Benchmark for MgBe13 (Fm-3c)

Density
- calculated, r2SCAN+rVV10: 1.84 g/cm³
- calculated, r2SCAN meta-GGA: 1.83 g/cm³
- measured: 1.788 g/cm³ (X-ray density)
- measured: 1.79 g/cm³ (298 K)